Simulation summary

## ordered Hg0.5Zn0.5CrO4 in C2/m
G0W0 with spin-orbit coupling results
calculated band gap: 3.28 eV

## trifluorosilanol in Pc
r2SCAN+rVV10 results
density: 3.07 g/cm³
energy above competing phases: 51 meV/atom
cohesive energy: 4.85 eV/atom

## Al4Sb2O9 in P-3c1
DFT-r2SCAN results
volume: 12.7 Å³/atom

## RbTeO3 in Fm-3m
r2SCAN, averaged at 300 K results
mean hole mass: 0.55 mₑ

## Ir3Te5Se in P31m
r2SCAN+rVV10 results
density: 10.11 g/cm³
energy above competing phases: 61 meV/atom
cohesive energy: 4.52 eV/atom
states at Fermi level: 0.58 per eV per atom

## ordered KTa0.5Nb0.5O3 in Cm
at 0 K, r2SCAN results
largest clamped Pockels coefficient r: 61.82 pm/V
clamped n³r in the best direction: 668.4 pm/V
largest clamped n³r over the permittivity along the field: 10.98 pm/V

## scheelite-type SrZnF4
DFT-r2SCAN results
density: 4.41 g/cm³
energy above competing phases: 18 meV/atom

## Mg3In in Fm-3m
r2SCAN, harmonic results
lowest optical phonon at Γ (negative if imaginary) by r2SCAN: 122 cm⁻¹
highest phonon at Γ without the LO shift by r2SCAN: 234 cm⁻¹
lowest phonon among the waves that double the cell (negative if imaginary) by r2SCAN: -49 cm⁻¹
frequency of the most imaginary phonon by r2SCAN (negative, or 0 if there is none): -49 cm⁻¹
top of the phonon spectrum by r2SCAN: 255 cm⁻¹